DFT results

PBEsol gives Pd₃Mg₂O₈ in No. 186 a volume of 11 Å³/atom. PET-OMAD-S (machine-learned potential) gives a free-standing 2D crystal of ZrCl a frequency of the lowest Γ-point optical mode (negative values denote imaginary frequencies) of 83.60 cm-1. r2SCAN gives Mg2VO4 in Fd-3m (spins alternating (001) planes) an a of 8.319 Å, a D_calc of 3.773 g/cm³ and a mean distance to the closest neighbouring atom of 1.891 Å. When Mg2VO4 (spinel, Fd-3m) is measured, a = 8.403 Å and the density is 3.66 g/cm³ (X-ray density). PBE+D3(BJ) predicts that MoWNb₂S₈ in No. 25 (remark: doubtful) has a density of states within about 0.4 eV of the Fermi energy of 0.442 states/eV per atom. PBE gives rock-salt TbN ([111] axis strained uniaxially by -0.8%) an a of 4.900 Å, a D_calc of 9.761 g/cm³, a mean distance to the closest neighbouring atom of 2.450 Å, a minimum first-shell distance around Tb of 2.450 Å, a longest Tb–neighbour distance in the first coordination sphere of 2.450 Å and a mean lateral strain ε_lat of 0.160 %. As measured, unstrained TbN (Fm-3m) has a density of 9.57 g/cm³ (X-ray density). As measured, unstrained TbN (NaCl type, Fm-3m) has a = 4.933 Å. MACE-MPA-0 (machine-learned potential) gives Mo₃W₂NbC₆ in No. 156 ([112̄0] axis strained uniaxially by +3%) a volume of 11 Å³/atom. optB88-vdW gives Bi3SbSeTe5 in Pm (-0.8% uniaxial strain along [100]) a calculated min. direct gap of 0.281 eV. PBEsol predicts that Al₃GaP₂As₂ in No. 6 has a volume of 22 Å³/atom. PET-OMAD-S (machine-learned potential) gives ordered Hf₀.₅Ti₀.₅O₂ in No. 12 ([010] axis strained uniaxially by +1.5%) a strain-induced change in total energy of 2.131 meV/atom and an axial stress under uniaxial loading (tensile positive) of 3.576 GPa. HSE06 predicts that a free-standing 2D crystal of VS₂ (in-plane strain: +1%, biaxial) has a conduction band minimum below the vacuum level of 5.9 eV. SevenNet-l3i5 (machine-learned potential) gives VMo2Si6 in Fmmm a compression modulus of 201 GPa. revPBE predicts that RbCsCuBr4 in I-4m2 (remark: doubtful: the run may have ended in a false, metastable or unconverged electronic or spin state) has a net magnetization of 0.0 Bohr magnetons per atom. EAM (force field) predicts that MoTaTi in No. 74 has a compression modulus of 186 GPa. PBEsol gives VHfN₂ in No. 187 (constrained to the HfTiN₂ lattice) a density of states within about 0.2 eV of the Fermi energy of 0.622 states/eV per atom and an avg. Fermi velocity v_F of 2.979 10⁵ m/s. PBE+D3(BJ) predicts that HfSSe in No. 187 has a volume of 23 Å³/atom. PBEsol gives CuKH₂O₂ in No. 5 (at a pressure of 10 GPa) (remark: doubtful) a direction-averaged hole mass m_h (harmonic mean) of 2.570 mₑ.